Within r²SCAN+rVV10, wurtzite GaN with Li on 4.17% of the cation sites and Hf on 8.33% of the cation sites (stress-free, one quasi-random Ga42Hf4Li2N48 cell) is found to have an effective coordination number of nitrogen of 4.0 and a mean N bond length of 1.958 Å.
wurtzite Al₀.₇₅Sc₀.₂₅N with 8.33% Y on the cation sublattice ((0001) film, equibiaxial strain -3%, one SQS realization, cell contents Al₃₂Sc₁₂Y₄N₄₈) was studied in r²SCAN+rVV10, where its effective coordination number of nitrogen equals 3.7 and its mean N bond length equals 1.928 Å.
Within r²SCAN+rVV10, (Zn, Ti) co-doped layered hexagonal AlN with 8.33% Zn and 8.33% Ti on the cation sites, layers held flat (no applied stress, one SQS realization with cell contents Al₄₀Zn₄Ti₄N₄₈) is found to have an effective coordination number of nitrogen of 4.6 and a mean N bond length of 1.956 Å.
wurtzite Al0.83Sc0.17N with Gd on 2.08% of the cation sites (stress-free, one quasi-random Al39Sc8GdN48 cell) was studied in r²SCAN+rVV10, where its effective coordination number of nitrogen equals 3.8 and its mean N bond length equals 1.921 Å.
Within r²SCAN+rVV10, cation-deficient wurtzite Al₀.₇₅Sc₀.₂₅N with 2.08% of cation sites vacant to compensate Si on 6.25% of cation sites ((0001) film, equibiaxial strain -2%, one SQS realization, cell contents Al₃₂Sc₁₂Si₃N₄₈) is found to have an effective coordination number of nitrogen of 3.6 and a mean N bond length of 1.896 Å.
zinc blende AlN co-doped with 16.7% Ca and 16.7% Hf on the cation sites (no applied stress, one SQS realization with cell contents Al₃₂Ca₈Hf₈N₄₈) was studied in r²SCAN+rVV10, where its effective coordination number of nitrogen equals 3.5 and its mean N bond length equals 1.947 Å.
Within r²SCAN+rVV10, zinc blende AlN co-doped with 25% Zn and 25% Si on the cation sites (no applied stress, one SQS realization with cell contents Al₂₄Zn₁₂Si₁₂N₄₈) is found to have an effective coordination number of nitrogen of 3.6 and a mean N bond length of 1.856 Å.
Within r²SCAN+rVV10, rock-salt GaN co-doped with 16.7 at.% Ca and 8.33 at.% Ta (cation basis) (no applied stress, one SQS realization with cell contents Ga₃₆Ca₈Ta₄N₄₈) is found to have an effective coordination number of nitrogen of 4.2 and a mean N bond length of 2.063 Å.
rock salt Al0.83Sc0.17N with Lu on 16.7% of the cation sites (stress-free, one quasi-random Al32Sc8Lu8N48 cell) was studied in r²SCAN+rVV10, where its effective coordination number of nitrogen equals 5.6 and its mean N bond length equals 2.109 Å.
Within r²SCAN+rVV10, Mg-Zr co-doped wurtzite GaN with 4.17% Mg and 4.17% Zr on the cation sites (no applied stress, one SQS realization with cell contents Ga₄₄Mg₂Zr₂N₄₈) is found to have an effective coordination number of nitrogen of 4.0 and a mean N bond length of 1.954 Å.
Within r²SCAN+rVV10, (Zn, Ta) co-doped layered hexagonal AlN with 33.3% Zn and 16.7% Ta on the cation sites, layers held flat (no applied stress, one SQS realization with cell contents Al₂₄Zn₁₆Ta₈N₄₈) is found to have an effective coordination number of nitrogen of 4.2 and a mean N bond length of 1.988 Å.
Within r²SCAN+rVV10, rock-salt AlN co-doped with 8.33 at.% Zn and 4.17 at.% V (cation basis) (no applied stress, one SQS realization with cell contents Al₄₂Zn₄V₂N₄₈) is found to have an effective coordination number of nitrogen of 5.8 and a mean N bond length of 2.026 Å.
Within r²SCAN+rVV10, cation-deficient rocksalt Al₀.₇₅Sc₀.₂₅N with 12.5% Si and 4.17% compensating vacancies on the cation sublattice (no applied stress, one SQS realization with cell contents Al₂₈Sc₁₂Si₆N₄₈) is found to have an effective coordination number of nitrogen of 5.3 and a mean N bond length of 2.039 Å.
Within r²SCAN+rVV10, rock-salt GaN co-doped with 25 at.% Ca and 25 at.% Hf (cation basis) (no applied stress, one SQS realization with cell contents Ga₂₄Ca₁₂Hf₁₂N₄₈) is found to have an effective coordination number of nitrogen of 4.4 and a mean N bond length of 2.134 Å.
rock-salt GaN co-doped with 4.17 at.% Zn and 2.08 at.% Nb (cation basis) (no applied stress, one SQS realization with cell contents Ga₄₅Zn₂NbN₄₈) was studied in r²SCAN+rVV10, where its effective coordination number of nitrogen equals 5.9 and its mean N bond length equals 2.109 Å.
Within r²SCAN+rVV10, layered hexagonal (held flat) Al0.67Sc0.33N with La on 8.33% of the cation sites (clamped to the wurtzite phase's (0001) plane at +3% biaxial strain, one quasi-random Al28Sc16La4N48 cell) is found to have an effective coordination number of nitrogen of 3.8 and a mean N bond length of 1.990 Å.